Simulation summary

HSE06 ΔSCF on r2SCAN geometries run on a-InGaZnO₄ (low density, 4.75 g/cc), defect-free (remark: such values missed their lab check; a learned potential made the glass) finished: change in the mean binding-energy difference O 1s less In 3d (relative to crystalline In2O3, highest of 8 quenched samples) = 0.20 eV, run-to-run scatter (1σ, 8 melt-quench runs) of the change in average ΔE_B(O 1s − In 3d) = 0.07 eV, change in the mean binding-energy difference O 1s less Zn 2p (relative to crystalline ZnO, mean over 8 quenched samples) = -0.31 eV, change in the mean binding-energy difference O 1s less Zn 2p (relative to crystalline ZnO, lowest of 8 quenched samples) = -0.46 eV, change in the mean binding-energy difference O 1s less Zn 2p (relative to crystalline ZnO, highest of 8 quenched samples) = -0.19 eV, run-to-run scatter (1σ, 8 melt-quench runs) of the change in average ΔE_B(O 1s − Zn 2p) = 0.1 eV